First-principles data

Zn2SSe [R3m], +2% biaxial strain in the (0001) plane by DD-RSH-CAM => calculated minimum direct band gap 3.020 eV
ordered Ga₀.₅Al₀.₅P₀.₂₅As₀.₇₅ [R3m] by BEEF-vdW => calculated minimum direct band gap 0.945 eV